Relaxed structures from a DFT study of a Ga dangling bond (backed by two Sb and one O) near the interface of Al2O3 on Ga-terminated GaSb(001)

They can include metastable forms and reference structures, such as a clean host or a free molecule. Learned potentials proposed many of the starting structures, and made any amorphous part.

A reaction's end (Al62Ga48H3O104Sb40, charge +1), relaxed in r2SCAN:
257
Lattice="12.2634 0 0 0 12.2634 0 -0.6517 0.1208 28.6474" pbc="T T T"
Ga 0.925 2.994 0.044
O 9.063 8.446 0.034
Ga 2.513 12.24 0.006
Ga 2.76 6.536 0.336
Ga 5.939 2.756 0.363
Ga 0.242 8.489 0.371
Ga 7.202 9.085 0.403
Ga 8.482 6.579 0.49
H 7.179 7.493 1.103
Sb 10.762 1.849 1.393
Sb 4.587 7.943 1.658
Sb 7.987 11.104 1.745
Sb 4.245 1.351 1.76
Sb 7.455 4.454 1.814
Sb 1.373 10.55 1.761
Sb 1.653 4.692 1.896
Sb 10.682 7.35 1.924
Ga 11.991 12.225 3.061
Ga 9.213 3.067 3.234
Ga 5.847 6.147 3.201
Ga 9.19 9.214 3.249
Ga 6.049 12.162 3.194
Ga 3.032 9.192 3.339
Ga 3.059 3.03 3.406
Ga -0.039 5.987 3.491
Sb 1.343 1.473 4.717
Sb 7.598 1.503 4.711
Sb 7.557 7.628 4.712
Sb 10.66 10.733 4.822
Sb 10.641 4.504 4.941
Sb 4.549 4.6 4.896
Sb 1.518 7.64 4.86
Sb 4.544 10.723 4.853
Ga 6.134 3.035 6.296
Ga 9.084 6.155 6.313
Ga 6.08 9.139 6.339
Ga -0.026 9.213 6.308
Ga 2.954 12.265 6.285
Ga 9.091 12.258 6.306
Ga -0.077 2.963 6.411
Ga 3.001 6.107 6.404
Sb 4.535 1.531 7.798
Sb 10.69 7.678 7.808
Sb 10.622 1.465 7.925
Sb 1.466 4.567 7.903
Sb 7.604 4.573 7.854
Sb 4.532 7.626 7.926
Sb 1.465 10.728 7.869
Sb 7.606 10.71 7.865
Ga 6.049 12.265 9.349
Ga 3.043 3.034 9.377
Ga 9.127 3.079 9.405
Ga 6.058 6.041 9.405
Ga -0.069 6.155 9.377
Ga 2.951 9.169 9.399
Ga 9.201 9.204 9.354
Ga -0.064 12.226 9.43
Sb 7.693 7.587 10.787
Sb 4.499 10.73 10.845
Sb 1.489 1.536 10.908
Sb 7.586 1.543 10.934
Sb 10.673 4.631 10.908
Sb 4.563 4.489 10.992
Sb 1.411 7.671 11.011
Sb 10.706 10.688 10.995
Ga 6.131 9.143 12.147
Ga -0.05 3.104 12.398
Ga 3 6.077 12.428
Ga 3.005 12.255 12.421
Ga 9.171 12.305 12.411
Ga 9.164 6.157 12.456
Ga 6.122 2.997 12.632
Ga -0.078 9.21 12.659
Sb 4.749 7.582 13.722
Sb 7.496 10.723 13.699
H 4.635 4.33 13.947
Sb 10.702 1.592 13.955
Sb 1.364 4.676 14.04
Sb 4.493 1.376 14.136
Sb 7.755 4.654 14.109
Sb 1.513 10.839 14.095
Sb 10.46 7.735 14.194
H 4.347 4.716 14.519
Ga 3.433 9.321 15.105
Ga 2.413 2.576 15.241
Ga 5.762 11.662 15.428
Ga 6.504 6.539 15.528
Ga 8.542 9.164 15.495
Ga 0.165 0.419 15.556
Ga 9.524 3.317 15.584
Ga 11.815 5.958 15.578
O 2.358 7.936 16.011
O 4.856 10.116 16.1
O 1.355 1.595 16.299
O 5.938 2.952 16.34
O 10.85 4.528 16.329
O 7.038 8.251 16.259
O 4.065 5.418 16.372
O -0.341 9.496 16.375
O 6.985 0.117 16.652
Al 0.864 8.382 16.846
O 9.088 10.371 16.917
O 8.753 2.382 17.009
Al 3.326 6.808 17.025
Al 7.037 1.847 17.119
Al 5.266 4.352 17.075
O 11.463 12.235 17.141
O 0.326 6.73 17.191
Al 10.844 10.572 17.183
O 6.504 5.642 17.275
Al 5.793 8.989 17.402
O 4.251 8.155 17.8
Al 11.537 4.143 17.914
O 11.272 2.447 17.992
Al 7.853 11.251 17.963
O 6.203 10.537 18.251
O 1.57 8.937 18.395
Al 9.672 1.776 18.533
O 0.973 4.315 18.499
O 9.012 6.802 18.476
Al -0.028 0.948 18.633
O 4.415 3.796 18.586
Al 7.372 6.406 18.618
O 2.689 6.328 18.668
O 8.505 0.388 18.777
O 6.394 1.888 18.772
O 4.026 0.462 18.908
Al 0.753 6.104 18.894
O 6.532 7.962 18.886
O 11.135 10.16 18.886
O 1.091 11.742 18.922
O 11.215 5.446 19.054
Al 3.184 8.64 19.136
Al 4.721 2.105 19.192
Al 0.601 10.132 19.245
O 1.454 1.759 19.442
Al 5.11 11.289 19.482
Al 3.615 5.043 19.562
O 8.327 10.104 19.633
Al 2.449 0.263 19.743
O 8.785 2.73 19.739
Al 10.129 6.606 19.74
O 3.56 10.311 19.665
O 10.902 1.019 19.869
Al 1.123 3.374 19.997
Al 7.56 1.306 20.138
O 7.314 5.389 20.109
Al 9.961 9.893 20.134
Al 7.018 9.014 20.181
O 0.677 6.995 20.378
O 10.12 8.221 20.557
O 6.068 0.178 20.667
O 2.558 4.186 20.68
O 4.702 5.912 20.672
O 5.754 10.052 20.772
O 4.128 2.173 20.864
O 3.232 8.23 20.926
O 0.79 9.718 20.895
Al 7.994 3.892 20.992
O -0.132 3.547 21.2
O 6.832 2.599 21.287
Al 10.22 1.815 21.355
O 2.646 11.786 21.416
O 8.774 0.701 21.51
O 10.305 6.046 21.535
Al 6.404 6.126 21.549
Al 3.327 10.076 21.586
O 7.119 7.876 21.655
Al 1.275 7.965 21.701
O 10.473 10.59 21.729
O 9.498 3.452 21.92
Al 3.784 6.821 21.901
Al 5.466 1.824 21.973
Al 10.885 4.486 22.011
Al 3.008 3.112 22.086
Al 6.147 11.272 22.076
O 1.726 1.848 22.237
Al 10.469 7.672 22.187
Al -0.116 10.174 22.333
O 7.287 4.896 22.484
Al 9.168 11.591 22.485
O 7.743 10.501 22.567
O 2.245 6.616 22.714
O -0.278 8.375 22.717
O 11.321 1.591 22.771
Al 1.961 0.262 22.857
O 2.145 9.321 22.853
O 4.622 10.598 22.858
O 5.143 6.533 22.997
O 6.1 0.6 23.128
Al 0.414 2.846 23.111
Al 7.651 8.788 23.138
O 4.464 2.829 23.177
O 1.933 3.943 23.31
O 0.482 11.567 23.304
O 9.252 7.991 23.448
O 11.588 4.296 23.587
O 9.867 12.08 23.985
O 3.271 0.46 24.09
Al 7.803 4.399 24.056
Al 2.047 5.49 24.132
Al 11.577 0.461 24.203
Al 4.225 11.247 24.435
Al 6.923 1.259 24.583
O 8.046 2.697 24.603
O 9.171 5.327 24.615
Al 5.066 5.868 24.624
Al 1.925 9.1 24.565
Al 3.977 2.027 24.657
O 6.88 9.005 24.689
O 0.503 1.791 24.783
Al 9.474 7.007 24.96
O 6.44 4.886 25.144
O 3.555 5.114 25.073
Al 11.312 4.965 25.202
O 2.974 10.319 25.209
O 7.616 12.073 25.189
O 0.784 5.581 25.343
O 2.3 7.552 25.32
O 0.375 9.113 25.43
O 5.441 1.61 25.546
O 11.058 6.78 25.594
Al 9.39 11.978 25.747
O 5.127 7.207 25.761
Al 6.986 10.454 25.835
O 5.341 11.29 25.81
O 11.274 11.809 25.846
O 2.987 2.628 25.929
Al 9.161 2.923 26.125
Al 0.498 7.28 26.058
O 10.716 3.672 26.213
O 8.598 7.821 26.176
Al 1.277 2.309 26.298
Al 6.751 7.783 26.311
Al -0.155 10.431 26.523
O 8.729 10.504 26.501
Al 3.574 7.471 26.585
O 9.177 1.24 26.71
Al 3.169 4.346 26.761
Al 5.157 0.465 26.933
Al 6.553 4.628 26.961
Al 3.004 10.476 26.987
O 6.399 9.287 27.174
O 7.875 3.463 27.261
O 1.4 3.835 27.278
Al 9.273 9.063 27.284
O 1.325 10.943 27.318
O 4.922 3.974 27.446
O 6.954 6.298 27.442
O 3.103 6.021 27.511
O 3.46 8.918 27.492
O 10.987 9.443 27.53
O 3.613 12.08 27.551
O 0.84 1.451 27.823
O 0.68 7.454 27.893
O 6.225 1.274 28.117
Ga 8.1 1.636 28.273

A reaction's end (Al62Ga48H3O104Sb40, charge +1), relaxed in r2SCAN:
257
Lattice="12.2634 0 0 0 12.2634 0 -0.6517 0.1208 28.6474" pbc="T T T"
Ga 0.919 3.008 0.029
O 9.064 8.464 0.037
Ga 2.505 12.255 0.006
Ga 2.758 6.544 0.333
Ga 5.931 2.768 0.365
Ga 0.242 8.496 0.368
Ga 7.207 9.099 0.405
Ga 8.482 6.589 0.498
H 7.175 7.507 1.099
Sb 10.753 1.853 1.398
Sb 4.579 7.952 1.657
Sb 4.233 1.357 1.757
Sb 7.442 4.462 1.816
Sb 1.364 10.557 1.759
Sb 7.972 11.113 1.757
Sb 1.64 4.697 1.887
Sb 10.676 7.36 1.923
Ga 11.974 12.221 3.062
Ga 9.193 3.064 3.236
Ga 5.825 6.151 3.202
Ga 6.026 12.159 3.2
Ga 3.015 9.189 3.339
Ga 9.169 9.213 3.256
Ga 3.035 3.028 3.405
Ga -0.059 5.98 3.489
Sb 1.322 1.468 4.718
Sb 7.575 1.502 4.711
Sb 7.536 7.624 4.717
Sb 10.641 10.732 4.823
Sb 10.619 4.5 4.943
Sb 4.525 4.601 4.891
Sb 1.499 7.635 4.854
Sb 4.522 10.719 4.858
Ga 6.113 3.039 6.291
Ga 9.058 6.147 6.32
Ga 6.056 9.134 6.347
Ga -0.046 9.206 6.301
Ga 2.933 12.26 6.293
Ga 9.067 12.254 6.305
Ga -0.102 2.954 6.415
Ga 2.974 6.1 6.405
Sb 4.515 1.539 7.792
Sb 10.669 7.675 7.802
Sb 10.591 1.458 7.929
Sb 1.437 4.559 7.904
Sb 7.578 4.562 7.864
Sb 4.508 7.612 7.928
Sb 1.443 10.712 7.869
Sb 7.582 10.711 7.868
Ga 9.182 9.2 9.347
Ga 6.03 12.28 9.346
Ga 3.024 3.035 9.378
Ga 9.094 3.063 9.424
Ga 6.026 6.025 9.417
Ga -0.109 6.139 9.377
Ga 2.923 9.147 9.405
Ga -0.092 12.21 9.421
Sb 7.675 7.579 10.773
Sb 4.467 10.74 10.816
Sb 1.463 1.524 10.887
Sb 10.633 4.624 10.922
Sb 7.542 1.549 10.969
Sb 4.525 4.484 11.016
Sb 1.383 7.632 11.012
Sb 10.678 10.682 10.998
Ga 6.112 9.164 12.09
Ga -0.044 3.109 12.375
Ga 2.983 12.258 12.402
Ga 9.142 12.292 12.43
Ga 2.962 6.055 12.463
Ga 9.095 6.128 12.472
Ga -0.135 9.155 12.642
Ga 6.052 2.996 12.667
Sb 4.737 7.603 13.645
Sb 7.483 10.68 13.702
Sb 10.678 1.635 13.942
Sb 1.487 10.787 14.042
Sb 4.43 1.375 14.117
Sb 1.377 4.585 14.064
Sb 7.652 4.652 14.127
Sb 10.431 7.679 14.203
Ga 3.445 9.313 15.075
Ga 5.75 11.671 15.395
Ga 0.066 0.305 15.463
Ga 2.679 2.785 15.502
Ga 8.488 9.08 15.499
Ga 9.475 3.353 15.577
Ga 11.838 5.915 15.564
Ga 6.294 6.462 15.569
O 2.397 7.914 16.015
O 4.834 10.13 16.103
O 6.956 8.198 16.25
O 1.46 1.372 16.274
O 5.985 2.937 16.322
O 10.824 4.523 16.343
O 4.432 5.637 16.299
O -0.33 9.463 16.388
O 6.997 0.095 16.629
H 2.091 0.765 16.688
Al 0.888 8.352 16.836
H 3.195 3.292 16.859
O 9.066 10.318 16.909
O 8.769 2.361 16.997
Al 3.405 6.83 17.025
Al 7.059 1.818 17.098
Al 5.391 4.341 17.107
O 11.449 12.192 17.112
O 0.338 6.707 17.182
Al 10.821 10.523 17.172
O 6.695 5.546 17.318
Al 5.793 8.997 17.403
O 4.252 8.191 17.845
Al 11.511 4.125 17.925
Al 7.858 11.241 17.94
O 11.293 2.411 17.964
O 6.207 10.541 18.252
O 1.586 8.94 18.383
Al 9.68 1.758 18.51
O 0.952 4.274 18.485
O 9.076 6.898 18.499
Al -0.042 0.918 18.642
O 4.553 3.85 18.637
O 2.727 6.216 18.575
Al 7.453 6.429 18.62
O 8.521 0.371 18.761
O 6.418 1.861 18.753
O 4.03 0.494 18.879
Al 0.786 6.067 18.863
O 6.551 7.959 18.886
O 11.125 10.166 18.885
O 1.111 11.727 18.874
O 11.222 5.432 19.07
Al 3.195 8.737 19.138
Al 4.756 2.125 19.191
Al 0.589 10.122 19.219
O 1.457 1.728 19.429
Al 5.133 11.32 19.473
Al 3.666 5.049 19.574
Al 2.468 0.23 19.742
O 8.817 2.719 19.731
O 8.326 10.108 19.651
O 3.549 10.395 19.661
Al 10.183 6.635 19.757
O 10.906 1.002 19.866
Al 1.139 3.352 19.985
Al 7.578 1.303 20.125
O 7.385 5.425 20.129
Al 9.96 9.902 20.145
Al 7.014 9.019 20.182
O 0.741 6.995 20.331
O 2.58 4.175 20.65
O 10.164 8.243 20.587
O 6.086 0.179 20.655
O 4.728 5.941 20.681
O 5.737 10.057 20.77
O 4.149 2.176 20.86
O 3.264 8.271 20.906
O 0.794 9.727 20.874
Al 8.015 3.904 20.983
O -0.112 3.546 21.193
Al 10.224 1.824 21.342
O 6.844 2.612 21.254
O 2.646 11.798 21.43
O 8.779 0.709 21.502
Al 6.435 6.143 21.552
O 10.352 6.066 21.551
Al 3.355 10.103 21.603
O 7.133 7.895 21.662
Al 1.292 7.974 21.675
O 10.485 10.608 21.734
O 9.515 3.468 21.906
Al 3.816 6.864 21.898
Al 5.486 1.854 21.975
Al 10.908 4.493 22.001
Al 3.022 3.124 22.076
Al 6.158 11.287 22.073
O 1.74 1.862 22.227
Al 10.489 7.687 22.213
Al -0.099 10.185 22.322
O 7.284 4.891 22.488
Al 9.177 11.606 22.485
O 7.751 10.515 22.565
O 2.27 6.638 22.692
O -0.245 8.384 22.712
O 11.33 1.597 22.757
O 2.163 9.337 22.84
Al 1.964 0.282 22.868
O 4.64 10.621 22.869
O 5.165 6.566 23.003
O 6.121 0.625 23.116
Al 0.426 2.856 23.099
Al 7.662 8.805 23.145
O 4.477 2.852 23.172
O 1.944 3.965 23.289
O 0.49 11.576 23.302
O 9.264 8.008 23.462
O 11.598 4.295 23.581
O 9.867 12.104 23.984
O 3.282 0.481 24.089
Al 7.804 4.411 24.062
Al 2.063 5.51 24.115
Al 11.58 0.473 24.196
Al 4.23 11.267 24.443
Al 6.933 1.271 24.584
O 8.054 2.709 24.601
O 9.174 5.338 24.615
Al 5.076 5.888 24.624
Al 1.929 9.116 24.555
Al 3.989 2.049 24.654
O 6.888 9.02 24.692
O 0.518 1.797 24.768
Al 9.477 7.015 24.97
O 6.443 4.901 25.149
O 3.564 5.13 25.062
Al 11.325 4.973 25.194
O 2.972 10.339 25.203
O 7.619 12.083 25.186
O 0.795 5.598 25.322
O 2.31 7.568 25.307
O 0.381 9.125 25.423
O 5.449 1.623 25.542
O 11.066 6.786 25.59
Al 9.393 11.992 25.747
O 5.132 7.222 25.766
Al 6.99 10.467 25.839
O 5.346 11.305 25.814
O 11.278 11.82 25.839
O 2.992 2.646 25.919
Al 9.168 2.937 26.125
Al 0.505 7.293 26.05
O 10.726 3.682 26.207
O 8.603 7.833 26.183
Al 1.283 2.321 26.289
Al 6.756 7.795 26.319
Al -0.153 10.441 26.519
O 8.733 10.519 26.504
Al 3.576 7.488 26.582
O 9.179 1.254 26.709
Al 3.17 4.362 26.753
Al 5.158 0.482 26.934
Al 6.554 4.641 26.967
Al 3.002 10.494 26.983
O 6.403 9.301 27.175
O 7.88 3.478 27.258
O 1.399 3.849 27.262
Al 9.274 9.079 27.289
O 1.324 10.957 27.316
O 4.92 3.987 27.443
O 6.958 6.31 27.447
O 3.1 6.036 27.502
O 3.46 8.936 27.484
O 10.99 9.452 27.524
O 3.61 12.099 27.542
O 0.837 1.465 27.811
O 0.681 7.464 27.884
O 6.224 1.291 28.116
Ga 8.098 1.654 28.273

A reaction's end (Al62Ga48H3O104Sb40, charge +1), relaxed in r2SCAN:
257
Lattice="12.2634 0 0 0 12.2634 0 -0.6517 0.1208 28.6474" pbc="T T T"
Ga 0.914 3.013 0.021
O 9.066 8.469 0.038
Ga 2.502 12.256 0.006
Ga 2.759 6.548 0.328
Ga 5.929 2.773 0.365
Ga 0.242 8.496 0.366
Ga 7.21 9.103 0.401
Ga 8.478 6.592 0.497
H 7.166 7.512 1.09
Sb 10.745 1.859 1.4
Sb 4.569 7.958 1.66
Sb 4.226 1.362 1.755
Sb 7.432 4.469 1.818
Sb 1.353 10.561 1.76
Sb 7.963 11.116 1.76
Sb 1.63 4.703 1.881
Sb 10.669 7.364 1.922
Ga 11.957 12.223 3.061
Ga 9.179 3.066 3.236
Ga 5.812 6.154 3.203
Ga 6.013 12.161 3.199
Ga 3 9.19 3.34
Ga 9.158 9.214 3.257
Ga 3.018 3.03 3.401
Ga -0.07 5.981 3.488
Sb 1.302 1.473 4.716
Sb 7.559 1.506 4.712
Sb 7.521 7.63 4.717
Sb 10.625 10.736 4.825
Sb 10.604 4.503 4.942
Sb 4.506 4.605 4.888
Sb 1.482 7.638 4.858
Sb 4.504 10.723 4.857
Ga 6.088 3.04 6.289
Ga 9.041 6.15 6.317
Ga 6.039 9.139 6.346
Ga -0.065 9.208 6.303
Ga 2.909 12.262 6.287
Ga 9.049 12.257 6.308
Ga -0.124 2.957 6.417
Ga 2.956 6.102 6.408
Sb 4.487 1.541 7.788
Sb 10.648 7.677 7.802
Sb 10.569 1.462 7.935
Sb 1.417 4.561 7.906
Sb 7.555 4.567 7.857
Sb 4.487 7.62 7.929
Sb 1.419 10.719 7.87
Sb 7.561 10.716 7.871
Ga 9.162 9.204 9.348
Ga 5.997 12.281 9.342
Ga 2.994 3.029 9.38
Ga 9.058 3.065 9.421
Ga 6.009 6.033 9.412
Ga -0.13 6.141 9.376
Ga 2.9 9.156 9.405
Ga -0.114 12.214 9.43
Sb 7.652 7.585 10.776
Sb 4.442 10.745 10.825
Sb 1.44 1.526 10.905
Sb 10.601 4.626 10.91
Sb 7.493 1.556 10.965
Sb 4.5 4.489 11.005
Sb 1.355 7.645 11.009
Sb 10.649 10.687 11.001
Ga 6.087 9.165 12.098
Ga -0.105 3.099 12.375
Ga 2.949 6.069 12.441
Ga 2.952 12.244 12.427
Ga 9.097 12.304 12.412
Ga 9.08 6.137 12.468
Ga -0.137 9.183 12.649
Ga 6.022 3.025 12.673
Sb 4.716 7.599 13.653
Sb 7.455 10.688 13.703
Sb 10.639 1.595 13.932
Sb 1.33 4.627 14.032
Sb 7.652 4.648 14.127
Sb 1.461 10.797 14.083
Sb 4.43 1.366 14.154
Sb 10.415 7.695 14.194
Ga 3.423 9.309 15.085
Ga 2.325 2.504 15.252
Ga 5.734 11.646 15.429
Ga 0.064 0.353 15.51
Ga 8.477 9.086 15.493
Ga 9.475 3.325 15.57
Ga 11.792 5.927 15.574
Ga 6.302 6.462 15.556
O 2.397 7.89 16.023
O 4.824 10.106 16.119
O 6.953 8.19 16.247
O 1.254 1.494 16.289
O 5.959 2.917 16.342
O 10.798 4.526 16.345
O 4.44 5.596 16.329
O -0.338 9.441 16.388
O 6.981 0.08 16.649
Al 0.886 8.336 16.839
H 3.041 3.421 16.893
O 9.056 10.299 16.912
O 8.763 2.346 16.995
Al 3.412 6.809 17.029
Al 7.059 1.804 17.109
Al 5.458 4.351 17.134
O 11.4 12.18 17.12
H 2.342 3.486 17.187
O 0.33 6.691 17.184
Al 10.814 10.506 17.17
O 6.741 5.553 17.317
Al 5.794 8.978 17.411
O 11.281 2.414 17.948
Al 11.495 4.119 17.922
O 4.257 8.165 17.855
Al 7.862 11.224 17.956
O 6.213 10.518 18.261
O 1.584 8.926 18.383
Al 9.699 1.732 18.505
O 0.949 4.249 18.476
O 9.109 6.907 18.51
Al -0.002 0.922 18.569
O 4.541 3.829 18.61
O 2.721 6.179 18.566
Al 7.488 6.437 18.627
O 8.528 0.359 18.762
O 6.444 1.881 18.769
O 4.068 0.494 18.899
Al 0.79 6.051 18.866
O 6.563 7.951 18.89
O 11.117 10.133 18.881
O 1.102 11.708 18.862
O 11.235 5.418 19.082
Al 3.196 8.746 19.128
Al 4.782 2.116 19.21
Al 0.58 10.112 19.215
O 1.489 1.715 19.41
Al 5.146 11.321 19.474
Al 3.674 5.032 19.573
O 3.552 10.402 19.636
Al 2.48 0.192 19.691
O 8.847 2.707 19.731
O 8.324 10.103 19.661
O 10.945 0.999 19.839
Al 10.212 6.638 19.771
Al 1.143 3.321 19.987
Al 7.602 1.296 20.132
O 7.404 5.421 20.127
Al 7.006 9.02 20.188
Al 9.96 9.895 20.15
O 0.744 6.991 20.328
O 6.128 0.162 20.644
O 2.579 4.164 20.642
O 10.168 8.241 20.606
O 4.737 5.926 20.673
O 5.716 10.048 20.782
O 4.187 2.203 20.876
O 3.279 8.269 20.891
O 0.799 9.717 20.87
Al 8.043 3.898 20.98
O -0.105 3.534 21.191
Al 10.259 1.821 21.316
O 6.874 2.61 21.264
O 2.668 11.793 21.409
O 8.81 0.708 21.494
Al 6.448 6.138 21.55
O 10.378 6.066 21.563
Al 3.391 10.102 21.596
O 7.136 7.895 21.664
Al 1.304 7.978 21.668
O 10.494 10.607 21.734
O 9.535 3.463 21.905
Al 3.826 6.861 21.886
Al 5.509 1.89 22
Al 10.923 4.488 22.007
Al 3.034 3.128 22.077
Al 6.17 11.295 22.076
O 1.757 1.863 22.224
Al 10.505 7.687 22.228
Al -0.091 10.188 22.314
O 7.301 4.891 22.487
Al 9.19 11.609 22.484
O 7.76 10.518 22.563
O 11.35 1.588 22.748
O 2.281 6.636 22.681
O -0.228 8.387 22.719
Al 1.984 0.276 22.844
O 2.191 9.334 22.832
O 4.657 10.631 22.879
O 5.172 6.558 22.995
O 6.137 0.638 23.115
Al 0.439 2.848 23.101
Al 7.672 8.807 23.144
O 4.488 2.87 23.189
O 1.953 3.966 23.287
O 0.508 11.574 23.294
O 9.272 8.006 23.468
O 11.61 4.287 23.587
O 9.877 12.106 23.985
O 3.291 0.485 24.081
Al 7.814 4.411 24.063
Al 2.071 5.514 24.11
Al 11.594 0.47 24.19
Al 4.234 11.271 24.449
Al 1.938 9.119 24.545
Al 6.942 1.274 24.59
O 8.063 2.71 24.605
O 9.184 5.334 24.621
Al 5.083 5.886 24.619
Al 3.994 2.049 24.658
O 6.897 9.021 24.692
O 0.523 1.798 24.77
Al 9.484 7.012 24.975
O 6.451 4.901 25.147
O 3.57 5.132 25.061
Al 11.336 4.972 25.196
O 2.974 10.344 25.204
O 7.628 12.082 25.184
O 0.804 5.602 25.318
O 2.318 7.571 25.299
O 0.391 9.126 25.42
O 5.455 1.622 25.545
O 11.074 6.786 25.59
Al 9.403 11.993 25.746
O 5.139 7.223 25.758
Al 6.997 10.469 25.838
O 5.352 11.307 25.818
O 11.288 11.819 25.837
O 2.996 2.646 25.923
Al 0.514 7.297 26.045
Al 9.177 2.94 26.128
O 10.736 3.684 26.216
O 8.608 7.832 26.186
Al 1.287 2.322 26.289
Al 6.761 7.796 26.314
Al -0.146 10.439 26.517
O 8.74 10.521 26.504
Al 3.582 7.488 26.576
O 9.184 1.255 26.71
Al 3.172 4.365 26.75
Al 5.161 0.482 26.939
Al 6.558 4.641 26.964
Al 3.005 10.494 26.985
O 6.407 9.301 27.172
O 7.885 3.48 27.259
O 1.402 3.852 27.26
Al 9.278 9.08 27.289
O 1.327 10.955 27.321
O 4.924 3.99 27.441
O 6.96 6.311 27.445
O 3.103 6.039 27.499
O 3.467 8.934 27.48
O 10.994 9.451 27.521
O 3.613 12.099 27.544
O 0.836 1.468 27.81
O 0.684 7.467 27.881
O 6.225 1.295 28.12
Ga 8.099 1.658 28.272
